Computed values

We ran OFR2 on Mn2Ge (P63/mmc) and found that its density of states within about 0.2 eV of the Fermi energy is 0.733 states/eV per atom, its spin polarisation in the vicinity of the Fermi level is -12.82 % and its maximum site-projected spin moment is 2.649 μB.

When KMgBN₂ (I4̄m2, No. 119) is calculated with HSE, the calculated energy band gap is 2.25 eV.